{"formula": "Hf3Cu4Sn2", "sg": "P-62m", "xc": "DFT-r2SCAN", "computed band-gap energy [eV]": 0.00}
{"formula": "BaIn", "sg": "Pmma", "xc": "DFT-r2SCAN", "NN In–In separation [Å]": 3.42, "closest Ba–In contact distance [Å]": 3.60}
{"formula": "RbKUF6", "sg": "P-31c", "xc": "r2SCAN+U", "V/N [Å³ per atom]": 22.0}
{"formula": "Lu2Ni2In", "sg": "P4/mbm", "xc": "DFT-r2SCAN", "Ni quadrupolar coupling magnitude [MHz]": 26.2, "highest-frequency Ni NQR line [MHz]": 13.1, "principal component of the electric field gradient at the indium site [×10²¹ V/m²]": 10.7, "asymmetry parameter of the electric field gradient at In": 0.00, "In quadrupolar coupling magnitude [MHz]": 200, "highest-frequency In NQR line [MHz]": 33.3}
{"formula": "Sc3Ag2Zn4", "sg": "C2/m", "xc": "DFT-r2SCAN", "ε2 at 3 eV excluding the intraband (Drude) term": 7.6, "ε2 at 5 eV excluding the intraband (Drude) term": 8.8}
{"formula": "GdCoB4", "sg": "Pbam", "xc": "DFT-r2SCAN", "number of 5d electrons per gadolinium atom in filled states": 2.1, "occupied Gd 5d band centre relative to EF [eV]": -4.31, "number of 4f electrons per gadolinium atom in filled states": 7.1, "occupied Gd 4f band centre relative to EF [eV]": -4.29, "number of 3d electrons per cobalt atom in filled states": 7.7, "occupied Co 3d band centre relative to EF [eV]": -2.44}
{"formula": "Ag2PaF8", "sg": "Fmm2", "xc": "DFT-HSE06", "computed minimum vertical gap between the valence and conduction bands [eV]": 0.35}
{"formula": "AgTaS3", "sg": "P21/m", "xc": "r2SCAN+rVV10", "closest Ag–S contact distance [Å]": 2.44, "closest Ta–S contact distance [Å]": 2.45}